hexagonal GdV$_{6}$Pb$_{2}$Sn$_{4}$ [No. 191] by PBE+U => volume 19 Å³ per atom
orthorhombic ordered Sn$_{0.5}$Ge$_{0.5}$ [No. 53], +1% biaxial strain parallel to (001) by r2SCAN => longest distance from Sn to its first shell of neighbours 2.836 Å, strain normal to the (001) plane -0.856 %
orthorhombic ordered Ge$_{0.5}$Si$_{0.5}$O$_{2}$ [No. 65], +1.6% biaxial strain parallel to (001) by PBEsol => volume 9 Å³ per atom
monoclinic SnSSe [No. 12] by r²SCAN+D3(BJ) => volume 25 Å³ per atom
tetragonal ordered FeSe$_{0.5}$Te$_{0.5}$ [No. 129], uniaxial strain ε = +1% along [110] by PBE+D3(BJ) => lattice constant a 3.566 Å, lattice constant c 11.90 Å, density 6.981 g/cm³, mean distance to the nearest neighbour 2.430 Å, shortest distance from Fe to its first shell of neighbours 2.387 Å, longest distance from Fe to its first shell of neighbours 2.560 Å
tetragonal YScP$_{2}$ [No. 123] by MACE-MPA-0 (machine-learned potential) => formation energy -1.5 eV per atom
AgBi2S3Br [P21/m], +2.4% uniaxial strain along [100] by PBEsol => calculated band gap 0.6 eV
matlockite-type BaFI, uniaxial strain ε = -2.25% along [110] by r2SCAN (remark: doubtful: it relaxed to a cell whose proportions differ from the given one's by over 8%; without LO-TO splitting) => highest zone-center phonon frequency 252 cm⁻¹